DFT results

MgHg5ZnTe7 in R3m
functional: MACE-MPA-0 (machine-learned potential)
V/N: 35.6 Å3/atom

RbKCsTiOF5 in Imm2
functional: SevenNet-l3i5 (machine-learned potential)
ΔE_f: -3.01 eV/atom